First-principles data

At the r2SCAN+rVV10 level, octylphosphonic acid adsorbed on methylated a-SiO₂ slab modeling SiOCH, bearing 2.8 Si-CH₃ groups and 1.4 OH groups per nm² (in-plane cell area 2.90 nm²) (remark: not checked against measurements; one patch of a glass that a learned potential made; the slab may have a lower form) shows an energy of molecular adsorption, with negative values meaning bound of -1.48 eV.